First-principles data

Calculations on TaMoCo$_{4}$ZnGa (space group P4/mmm, no. 123) with r²SCAN yield a modulus of rigidity of 103 GPa and a Young's modulus of elasticity of 266 GPa.

With r²SCAN, we obtain for NiSnTe (space group P2$_{1}$3, no. 198) a calculated energy band gap of 0.00 eV.

Calculations on Ag2Bi2O3 (space group C2) with r2SCAN+rVV10 yield a net magnetization of 0.00 μ_B/atom.

With r²SCAN, we obtain for Ti2Mo3Al5 (space group I-4) an average volume per atom of 15.4 Å³ per atom.

Calculations on Sn$_{2}$SbO$_{6}$ (space group C2/c, no. 15) with r2SCAN+rVV10 yield a net magnetization of 0.00 μ_B/atom.

Calculations on CrFe3As3 (space group P63/mmc) with r2SCAN+rVV10 yield an average volume per atom of 15.1 Å³ per atom.

Calculations on GeSb$_{2}$S$_{7}$ (space group P$\bar{1}$, no. 2) with r2SCAN+rVV10 yield an average volume per atom of 26.4 Å³ per atom.

With HSE06+D3, we obtain for AgSbTe$_{3}$ (space group C2/m, no. 12) a net magnetization of 0.00 μ_B/atom.

Calculations on Zn$_{3}$ZrO$_{5}$ (space group Pc, no. 7) with r²SCAN yield a ΔH$_{f}$ of -2.31 eV atom⁻¹.

With HSE, we obtain for FeInO$_{3}$ (space group Pna2$_{1}$, no. 33) a calculated E$_{g}$^dir of 3.44 eV and a calculated band gap with SOC of 3.40 eV.

Calculations on Cd$_{5}$Te$_{4}$Se (space group P3m1, no. 156) with r2SCAN+rVV10 yield a ρ of 5.74 g/cm^3, an energy relative to competing phases of 14 meV per atom and a cohesive energy of 2.48 eV atom⁻¹.

With r2SCAN+rVV10, we obtain for Mn$_{2}$Sc$_{2}$S$_{5}$ (space group P2$_{1}$, no. 4) an average volume per atom of 19.0 Å³ per atom.

Calculations on MnTiTe2 (space group Pmna) with r2SCAN+rVV10 yield a calculated energy band gap of 0.00 eV.

Calculations on cobalt(II) oxide (space group C2/m, no. 12) with r2SCAN+U yield a K$_{0}$ of 192 GPa. Experimentally, CoO (NaCl type, Fm-3m) has a bulk modulus of 185 GPa.

Calculations on the K$_{2}$V$_{2}$S$_{5}$ (10$\bar{1}$) surface (space group C2/c, no. 15) with r2SCAN+rVV10 yield a surface energy per unit area of 0.24 J m⁻².

With r²SCAN, we obtain for In3SnGeSbAs2 (space group R3m) a modulus of rigidity of 28 GPa and a Young's modulus of elasticity of 71 GPa.

Calculations on TiTaCr (space group Imma, no. 74) with r²SCAN yield an average volume per atom of 15.8 Å³ per atom.

Calculations on ScMgNi$_{5}$ (space group P1, no. 1) with r²SCAN yield a ρ of 6.76 g/cm^3, an energy relative to competing phases of 22 meV per atom, a cohesive energy of 4.45 eV atom⁻¹ and a DOS at E$_{F}$ of 0.80 per eV per atom.

Calculations on Sc$_{2}$MgFeRh$_{2}$ (space group P$\bar{3}$m1, no. 164) with r²SCAN yield a net magnetization of 0.00 μ_B/atom.

With G0W0 from r2SCAN (with r2SCAN's spin-orbit coupling added), we obtain for NaBi$_{2}$VO$_{6}$ (space group Cc, no. 9) a calculated lowest direct G₀W₀ quasiparticle gap including SOC of 4.25 eV and a calculated minimum direct gap minus fundamental gap from G0W0 with spin-orbit coupling of 0.09 eV.

With r²SCAN, we obtain for Lu2Fe4SnGeSi2 (space group Amm2) a ρ of 8.21 g/cm^3, a cohesive energy of 4.76 eV atom⁻¹ and a DOS at E$_{F}$ of 0.371 per eV per atom.

Calculations on Ti$_{2}$NiGe$_{2}$ (space group Immm, no. 71) with r²SCAN yield a ΔH$_{f}$ of -0.56 eV atom⁻¹.

Calculations on Y$_{2}$Mn$_{2}$Te$_{5}$ (space group Cm, no. 8) with r2SCAN+rVV10 yield a maximum magnetic moment on an individual atom of 4.33 μB, a magnetic polarization J of 0.00 T and a FM stabilisation energy against the most favourable competing order of -104 meV per magnetic atom.

With r²SCAN, we obtain for Ba3Mg4Cd2Bi6 (space group C2/m) an average volume per atom of 34.4 Å³ per atom.

Calculations on the As$_{2}$PoSe$_{2}$ (01$\bar{1}$8) surface (space group R$\bar{3}$m, no. 166) with r2SCAN+D4 yield a surface energy per unit area of 0.32 J m⁻².

With r²SCAN, we obtain for Cu$_{2}$AlS$_{3}$ (space group Cc, no. 9) a K$_{0}$ of 86 GPa.

With PBEsol+DMFT at 600 K with a fixed double counting, we obtain for V$_{2}$Mn$_{3}$Ga (space group P$\bar{3}$m1, no. 164) (double counting: fixed, bands: pbesol, kelvin: 600) a magnetic-ion contribution to the states at the poorer edge of the DMFT gap (0 if there is no gap or a wide band sets it) of 0.00 %.

Calculations on YNi$_{2}$Au$_{3}$ (space group Imm2, no. 44) with r²SCAN yield a ρ of 13.36 g/cm^3, an energy relative to competing phases of 67 meV per atom, a cohesive energy of 4.39 eV atom⁻¹ and a DOS at E$_{F}$ of 0.37 per eV per atom.

With r²SCAN, we obtain for the Mn$_{2}$Co$_{3}$Ga (110) surface (space group Cmmm, no. 65) a surface energy per unit area of 2.23 J m⁻².

With HSE, we obtain for zinc oxide (space group Cmmm, no. 65) a calculated E$_{g}$^dir of 2.33 eV. When ZnO (wurtzite, P63mc) is measured, the band gap is 3.2 eV.

With r²SCAN, we obtain for MgGa2GeN4 (space group Pnma) a ΔH$_{f}$ of -0.66 eV atom⁻¹.

Calculations on YCoSi2 (space group Cmcm) with revTPSS yield a ΔH$_{f}$ of -0.87 eV atom⁻¹.